Simulation summary

When the reaction C-H* + RuO4 → C-(RuO4·H)* at a full inhibitor layer of octylphosphonic acid (bound by OctPO3H2 + OH* → PC8H18O3* + H2O; 0.7 per nm²) on methylated a-SiO2 (SiOCH model) with 2.8 Si-CH3 and 1.4 OH per nm² (1.45 nm² cell) is calculated with optB88-vdW//r²SCAN+rVV10 (remark: not checked against measurements; an unconfirmed saddle; one patch of a glass that a learned potential made; the slab may have a lower form), the E_TS − E(separated reactants) is 0.70 eV, the energy barrier with respect to the adsorbed state is 1.18 eV and the change in transition-state energy due to the inhibitor (inhibited − uninhibited, most favorable site on each) is 0.01 eV.
We ran r²SCAN+rVV10 on the reaction Ru(tmm)(CO)3 → C7H5O3Ru* + H* (by C-H scission; Ru(tmm)(CO)3 = tricarbonyl(trimethylenemethane)ruthenium) at a full inhibitor layer of N,N-dimethylaniline (bound by PhNMe2 → C8H10N* + ½ H2; 1.9 per nm²) on bare (0001) face of ruthenium (1.57 nm² cell) (remark: not checked against measurements; the inhibitors move aside, over an unknown barrier) and found that its E_TS − E(separated reactants) is 1.13 eV, its energy barrier with respect to the adsorbed state is 1.74 eV, its change in transition-state energy due to the inhibitor (inhibited − uninhibited, most favorable site on each) is 4.76 eV and its ΔE_rxn (separated reactants → adsorbed products) is 0.63 eV.